DFT results

the first transition state in the aqueous cleavage of the Hf-O bond of HfF3-OSi(OH)3 (a cluster model of a silicate of Hf) by HF with H3O⁺, 3 further explicit waters, etchant at 1 mol/L, its parts already together, a path on which the metal first binds the new group; at this point: Hf-F forms and H transfer / ωB97M-V/SMD//B3LYP-D4 / Hf–O(leaving group) Wiberg bond index: 0.32 / IAO net charge q(Hf) of the central atom: 1.87 e / charge of the departing O atom in the intrinsic atomic orbital basis: -0.82 e / Hf-F WBO (bond being formed): 0.10